DFT results

DFT (PBEsol) gives a (010) slab of Pb3Zn2S2Te3 (No. 8) (film 8.2 angstroms in thickness) a surface energy of 0.28 J/m2.
TM predicts that the (100) surface of Ca2Ir2Ga (Immm) (6.0 Å film) (remark: doubtful: it includes the strain energy of another functional's geometry) has a surface energy of 1.50 J/m2.
DFT (PBEsol) predicts that the (010) surface of K2VCl3F (Immm) (4.9 Å film) (remark: not the ground state) has a surface energy of 0.25 J/m2.
PET-OMat-S (machine-learned potential) gives the (110) surface of MoFe2Al (Fm-3m) (10.2 Å film) (remark: not the ground state) a surface energy of 2.19 J/m2.
hybrid DFT (HSE06) gives a (10-10) slab of hexagonal ZrO (film 12.1 angstroms in thickness) (remark: doubtful: it includes the strain energy of another functional's geometry) a surface energy of 2.53 J/m2.
DFT (PBEsol) gives a (110) slab of Zr2NbAg intermetallic (No. 123) (film 9.6 angstroms in thickness) a surface energy of 1.80 J/m2.
SG4 gives a (100) slab of zirconium palladium silicide Zr2PdSi2 (No. 71) (film 7.6 angstroms in thickness) (remark: doubtful: it includes the strain energy of another functional's geometry) a surface energy of 2.41 J/m2.
SevenNet-l3i5+D3(BJ) (machine-learned potential) gives a (110) slab of cesium tin sulfide CsSnS3 (No. 2) (film 10.8 angstroms in thickness) a surface energy of 0.25 J/m2.
DFT (r2SCAN) gives the (11-20) surface of MgZn3Te4 (P3m1) (6.5 Å film) a surface energy of 0.30 J/m2.
PBEsol+D3(BJ) predicts that a (100) slab of MgAl2GeN4 (No. 121) (film 11.3 angstroms in thickness) (remark: doubtful: it includes the strain energy of another functional's geometry) has a surface energy of 4.05 J/m2.
DFT (PBEsol) gives a (100) slab of Ba2SrAg intermetallic (No. 62) (film 4.2 angstroms in thickness) a surface energy of 0.44 J/m2.
r²SCAN+SOC gives the (110) surface of Ba2SrSeO6 (Fm-3m) (5.9 Å film) (remark: doubtful: it includes the strain energy of another functional's geometry) a surface energy of 1.12 J/m2.
r²SCAN+D4 predicts that a (110) slab of ordered Ga0.7Al0.3 (No. 12) (film 3.8 angstroms in thickness) has a surface energy of 0.84 J/m2.
rMS-RPBEl predicts that a (0001) slab of terbium oxide Tb2O3 (No. 164) (film 5.8 angstroms in thickness) (remark: doubtful: it includes the strain energy of another functional's geometry) has a surface energy of 0.51 J/m2.
hybrid DFT (HSE06) predicts that a (110) slab of chalcopyrite-ordered In0.5Ga0.5As (film 10.4 angstroms in thickness) has a surface energy of 0.60 J/m2.
hybrid DFT (HSE06) predicts that a (100) slab of copper germanide Cu8Ge (No. 139) (film 11.4 angstroms in thickness) (remark: doubtful: it includes the strain energy of another functional's geometry) has a surface energy of 1.38 J/m2.
DFT (r2SCAN) predicts that a (11-20) slab of magnesium hafnium indium nitride MgHf4InN2 (No. 187) (film 4.8 angstroms in thickness) has a surface energy of 1.83 J/m2.
r²SCAN+SOC predicts that a (100) slab of V5Ru2 intermetallic (No. 12) (film 9.3 angstroms in thickness) (remark: doubtful: it includes the strain energy of another functional's geometry) has a surface energy of 3.37 J/m2.
DFT (PBEsol) predicts that the (100) surface of Ru2CuAl6 (C2/m) (4.2 Å film) has a surface energy of 1.67 J/m2.
vdW-DF3-opt1 gives a (110) slab of gold copper silicide AuCuSi (No. 216) (film 10.1 angstroms in thickness) a surface energy of 1.10 J/m2.
hybrid DFT (HSE06) gives the (100) surface of Ta2Nb (I4/mmm) (8.2 Å film) (remark: doubtful: it includes the strain energy of another functional's geometry) a surface energy of 2.52 J/m2.
DFT (PBEsol) gives a (001) slab of ScZr8 intermetallic (No. 139) (film 8.8 angstroms in thickness) a surface energy of 1.55 J/m2.
r²SCAN+SOC predicts that a (0001) slab of D019 La3Al (film 8.1 angstroms in thickness) has a surface energy of 0.87 J/m2.
EAM (force field) predicts that a (10-10) slab of MoCo2 intermetallic (No. 194) (film 4.0 angstroms in thickness) has a surface energy of 2.20 J/m2.